vdW-DF2 gives BuSH adsorbed on bare Cu(111) (molecularly adsorbed at 1.14 per nm²) a length of the shortest adsorbate-to-surface S-Cu bond of 2.61 angstrom.